Formula; Space group; Case; Functional; Remark; Result
Pt2Ge3S2Se3; R3m; at 0.5 GPa; mTASK; -; density of states within about 0.2 eV of the Fermi level 0.340 states/eV per atom
AuPd; I4_1/amd; using the PtPd cell parameters; r2SCAN; -; "density of states within about 0.2 eV of the Fermi level 0.569 states/eV per atom; Drude plasma energy (mean over directions) 5.089 eV; Drude plasma energy (in the basal plane) 5.135 eV; Drude plasma energy (along c) 4.995 eV; resistivity times mean free path, ρλ (mean over directions) 15.41 10⁻¹⁶ Ω m²; resistivity times mean free path, ρλ (in the basal plane) 15.46 10⁻¹⁶ Ω m²"
Ca4AuCu; I422; -; PBEsol; -; density of states within about 0.2 eV of the Fermi level 0.732 states/eV per atom
Nb5W; C2/m; -; PBEsol; -; "density of states within about 0.2 eV of the Fermi level 1.208 states/eV per atom; shear modulus (Hill average) 35.35 GPa; Young's modulus (Hill average) 100.1 GPa; Poisson's ratio (Hill average) 0.416; longitudinal speed of sound in a polycrystal 4.855 km/s; transverse speed of sound in a polycrystal 1.838 km/s"
Sn4Si3C; P3m1; (0001) biaxial strain, ε = +2.25%; rSCAN; -; density of states within about 0.2 eV of the Fermi level 0.088 states/eV per atom
BaPtZn2Si; I4mm; -; r2SCAN+SOC; -; density of states within about 0.2 eV of the Fermi level 0.374 states/eV per atom
SrCu4P2; R-3m; -; v2-sregTM; -; density of states within about 0.2 eV of the Fermi level 0.231 states/eV per atom
Au7Cu; Fm-3m; -; PBEsol+SOC; -; density of states within about 0.2 eV of the Fermi level 0.325 states/eV per atom
Sc3Zn2In; P4/mmm; -; LDA; -; density of states within about 0.2 eV of the Fermi level 0.846 states/eV per atom
LaAgMgCd4; P4/mmm; -; PBEsol; -; density of states within about 0.2 eV of the Fermi level 0.708 states/eV per atom
Ta2Zr2MoP5; P-6m2; -; LDA+SOC; -; density of states within about 0.2 eV of the Fermi level 0.607 states/eV per atom
TiIrCo2; P4/mmm; on the lattice of TiIrPt2; r2SCAN+SOC; doubtful; "density of states within about 0.2 eV of the Fermi level 0.671 states/eV per atom; largest spin moment on one atom 1.819 μB; largest orbital moment on one atom, in size 0.077 μB"
WCu2Ni; Pmmm; using the WPt2Ni cell parameters; PBEsol; -; "density of states within about 0.2 eV of the Fermi level 0.848 states/eV per atom; mean Fermi velocity 2.843 10⁵ m/s; Drude plasma energy (mean over directions) 4.647 eV; resistivity times mean free path, ρλ (mean over directions) 9.569 10⁻¹⁶ Ω m²"
Mg2NiIr; Fm-3m; -; PBEsol; -; "density of states within about 0.2 eV of the Fermi level 0.413 states/eV per atom; mean Fermi velocity 6.343 10⁵ m/s; shear modulus (Hill average) 57.94 GPa; Young's modulus (Hill average) 150.9 GPa; elastic constant C11 164.1 GPa; elastic constant C12 108.5 GPa"
Ta3Cr2; I4/mmm; on the lattice of Ta3Mo2; HLE17; -; density of states within about 0.2 eV of the Fermi level 1.281 states/eV per atom
As2Sb2S3; R-3m; -; TASK; -; density of states within about 0.2 eV of the Fermi level 0.112 states/eV per atom
Ni4GaGe3; Im-3m; -; r2SCAN+rVV10; -; density of states within about 0.2 eV of the Fermi level 0.364 states/eV per atom
PdCuAsO; P4/nmm; -; LDA; -; density of states within about 0.2 eV of the Fermi level 0.502 states/eV per atom
Mg6Ag2Pd; P-3m1; using the Mg6Rh2Pd cell parameters; r2SCAN+SOC; -; density of states within about 0.2 eV of the Fermi level 0.267 states/eV per atom
In4AsBi3; R3m; -; optPBE-vdW; -; density of states within about 0.2 eV of the Fermi level 0.137 states/eV per atom
TaZnGaMg; I-4m2; -; PBEsol+SOC; -; "density of states within about 0.2 eV of the Fermi level 0.762 states/eV per atom; mean Fermi velocity 3.144 10⁵ m/s"
Sc2AuAl; P4/mmm; -; AM05; -; "density of states within about 0.2 eV of the Fermi level 0.670 states/eV per atom; mean Fermi velocity 3.357 10⁵ m/s"
NbTi3C2Si2; Pmm2; -; SOGGA; -; density of states within about 0.2 eV of the Fermi level 0.653 states/eV per atom
WZrS2Se2; P3m1; -; HSE06+D3(BJ); -; density of states within about 0.2 eV of the Fermi level 0.196 states/eV per atom